{"formula": "orthorhombic Mg2Au8Ge", "sg": "#71", "xc": "r2SCAN", "5d-projected local density of states at the Fermi level per eV per gold atom": 0.078, "4s-projected local density of states at the Fermi level per eV per germanium atom": 0.13, "4p-projected local density of states at the Fermi level per eV per germanium atom": 0.38}
{"formula": "tetragonal PtCuAu", "sg": "#107", "xc": "r2SCAN", "5d-projected local density of states at the Fermi level per eV per platinum atom": 0.47, "3d-projected local density of states at the Fermi level per eV per copper atom": 0.16, "5d-projected local density of states at the Fermi level per eV per gold atom": 0.11}
{"formula": "CuNiMnS4", "sg": "Imma", "xc": "r2SCAN", "3d-projected local density of states at the Fermi level per eV per copper atom": 0.19, "3d-projected local density of states at the Fermi level per eV per nickel atom": 0.39, "3d-projected local density of states at the Fermi level per eV per manganese atom": 0.30, "3p-projected local density of states at the Fermi level per eV per sulfur atom": 0.29}
{"formula": "Ag7Au2", "sg": "P-62m", "xc": "r2SCAN", "4d-projected local density of states at the Fermi level per eV per silver atom": 0.036, "5d-projected local density of states at the Fermi level per eV per gold atom": 0.061}
{"formula": "orthorhombic Sc2TaN3", "sg": "#62", "xc": "r2SCAN", "3d-projected local density of states at the Fermi level per eV per scandium atom": 0.24, "5d-projected local density of states at the Fermi level per eV per tantalum atom": 0.67, "2p-projected local density of states at the Fermi level per eV per nitrogen atom": 0.096}
{"formula": "trigonal TiV3Ge2C2", "sg": "#156", "xc": "r2SCAN", "3d-projected local density of states at the Fermi level per eV per titanium atom": 0.54, "3d-projected local density of states at the Fermi level per eV per vanadium atom": 0.88, "4s-projected local density of states at the Fermi level per eV per germanium atom": 0.031, "4p-projected local density of states at the Fermi level per eV per germanium atom": 0.20, "2p-projected local density of states at the Fermi level per eV per carbon atom": 0.065}
{"formula": "monoclinic Na2Pa2HfSe6", "sg": "#12", "xc": "r2SCAN+rVV10", "6d-projected local density of states at the Fermi level per eV per protactinium atom": 0.36, "5f-projected local density of states at the Fermi level per eV per protactinium atom": 2.26, "5d-projected local density of states at the Fermi level per eV per hafnium atom": 0.84, "4p-projected local density of states at the Fermi level per eV per selenium atom": 0.044}
{"formula": "orthorhombic BaSrAu10", "sg": "#47", "xc": "r2SCAN", "5d-projected local density of states at the Fermi level per eV per barium atom": 0.59, "4d-projected local density of states at the Fermi level per eV per strontium atom": 0.45, "5d-projected local density of states at the Fermi level per eV per gold atom": 0.10}
{"formula": "orthorhombic Ca2Ga3Al", "sg": "#69", "xc": "r2SCAN", "3d-projected local density of states at the Fermi level per eV per calcium atom": 0.42, "4s-projected local density of states at the Fermi level per eV per gallium atom": 0.005, "4p-projected local density of states at the Fermi level per eV per gallium atom": 0.46, "3p-projected local density of states at the Fermi level per eV per aluminum atom": 0.43}
{"formula": "Y5Sc4Al4", "sg": "C2/m", "xc": "r2SCAN", "4d-projected local density of states at the Fermi level per eV per yttrium atom": 0.83, "3d-projected local density of states at the Fermi level per eV per scandium atom": 0.99, "3p-projected local density of states at the Fermi level per eV per aluminum atom": 0.31}
{"formula": "cubic PuBe13 (plutonium beryllide)", "sg": "#226", "xc": "r2SCAN", "6d-projected local density of states at the Fermi level per eV per plutonium atom": 0.45, "5f-projected local density of states at the Fermi level per eV per plutonium atom": 0.99}
{"formula": "orthorhombic LaRhGa3", "sg": "#63", "xc": "r2SCAN", "5d-projected local density of states at the Fermi level per eV per lanthanum atom": 0.37, "4f-projected local density of states at the Fermi level per eV per lanthanum atom": 0.063, "4d-projected local density of states at the Fermi level per eV per rhodium atom": 0.44, "4s-projected local density of states at the Fermi level per eV per gallium atom": 0.023, "4p-projected local density of states at the Fermi level per eV per gallium atom": 0.20}
{"formula": "rhombohedral ZnIn2Bi", "sg": "#160", "xc": "r2SCAN+rVV10", "3d-projected local density of states at the Fermi level per eV per zinc atom": 0.011, "5s-projected local density of states at the Fermi level per eV per indium atom": 0.14, "5p-projected local density of states at the Fermi level per eV per indium atom": 0.29, "6s-projected local density of states at the Fermi level per eV per bismuth atom": 0.029, "6p-projected local density of states at the Fermi level per eV per bismuth atom": 0.43}
{"formula": "La3Ag2Au", "sg": "Cmmm", "xc": "r2SCAN", "5d-projected local density of states at the Fermi level per eV per lanthanum atom": 1.01, "4f-projected local density of states at the Fermi level per eV per lanthanum atom": 0.13, "4d-projected local density of states at the Fermi level per eV per silver atom": 0.066, "5d-projected local density of states at the Fermi level per eV per gold atom": 0.085}
{"formula": "HfAl4C4", "sg": "P-3m1", "xc": "r2SCAN", "5d-projected local density of states at the Fermi level per eV per hafnium atom": 0.16, "3p-projected local density of states at the Fermi level per eV per aluminum atom": 0.010, "2p-projected local density of states at the Fermi level per eV per carbon atom": 0.21}
{"formula": "cubic Y4Ru7Ge6", "sg": "#229", "xc": "r2SCAN", "4d-projected local density of states at the Fermi level per eV per yttrium atom": 0.21, "4d-projected local density of states at the Fermi level per eV per ruthenium atom": 1.04, "4s-projected local density of states at the Fermi level per eV per germanium atom": 0.018, "4p-projected local density of states at the Fermi level per eV per germanium atom": 0.25}
{"formula": "triclinic MnNi6Ir2", "sg": "#2", "xc": "r2SCAN", "3d-projected local density of states at the Fermi level per eV per manganese atom": 0.45, "3d-projected local density of states at the Fermi level per eV per nickel atom": 0.99, "5d-projected local density of states at the Fermi level per eV per iridium atom": 0.94}
{"formula": "tetragonal CoRuO4", "sg": "#109", "xc": "r2SCAN+U", "3d-projected local density of states at the Fermi level per eV per cobalt atom": 0.22, "4d-projected local density of states at the Fermi level per eV per ruthenium atom": 1.17, "2p-projected local density of states at the Fermi level per eV per oxygen atom": 0.24}
{"formula": "rhombohedral Mg2Pd4AuTe", "sg": "#166", "xc": "r2SCAN", "4d-projected local density of states at the Fermi level per eV per palladium atom": 0.19, "5d-projected local density of states at the Fermi level per eV per gold atom": 0.057, "5s-projected local density of states at the Fermi level per eV per tellurium atom": 0.060, "5p-projected local density of states at the Fermi level per eV per tellurium atom": 0.35}
{"formula": "Y5Ir2Pd", "sg": "I4/mcm", "xc": "r2SCAN", "4d-projected local density of states at the Fermi level per eV per yttrium atom": 1.00, "5d-projected local density of states at the Fermi level per eV per iridium atom": 0.23, "4d-projected local density of states at the Fermi level per eV per palladium atom": 0.17}
{"formula": "tetragonal SrYRh2", "sg": "#123", "xc": "r2SCAN", "4d-projected local density of states at the Fermi level per eV per strontium atom": 0.31, "4d-projected local density of states at the Fermi level per eV per yttrium atom": 0.31, "4d-projected local density of states at the Fermi level per eV per rhodium atom": 0.31}
{"formula": "Ba6Sr3Zn", "sg": "P21/m", "xc": "r2SCAN", "5d-projected local density of states at the Fermi level per eV per barium atom": 0.79, "4d-projected local density of states at the Fermi level per eV per strontium atom": 0.56, "3d-projected local density of states at the Fermi level per eV per zinc atom": 0.004}
{"formula": "monoclinic La2CoSi", "sg": "#11", "xc": "r2SCAN", "5d-projected local density of states at the Fermi level per eV per lanthanum atom": 0.80, "4f-projected local density of states at the Fermi level per eV per lanthanum atom": 0.074, "3d-projected local density of states at the Fermi level per eV per cobalt atom": 0.60, "3p-projected local density of states at the Fermi level per eV per silicon atom": 0.43}
{"formula": "monoclinic Sc6SnAs2Se3", "sg": "#12", "xc": "r2SCAN", "3d-projected local density of states at the Fermi level per eV per scandium atom": 0.62, "5s-projected local density of states at the Fermi level per eV per tin atom": 0.003, "5p-projected local density of states at the Fermi level per eV per tin atom": 0.22, "4s-projected local density of states at the Fermi level per eV per arsenic atom": 0.003, "4p-projected local density of states at the Fermi level per eV per arsenic atom": 0.055, "4p-projected local density of states at the Fermi level per eV per selenium atom": 0.064}